Calculated properties

AuInTe2 (space group I-42m) / MACE-MPA-0+D3(BJ) (machine-learned potential) / wavenumber of the lowest-lying optical phonon at the Brillouin zone centre (negative if imaginary): 37.42 1/cm
SrSiAs<sub>2</sub>, (110)-oriented film, ~10 Å thick, indexed on the ordered crystal's axes, outermost As replaced by Sb / HLE16 / CBM depth below vacuum: 4.09 eV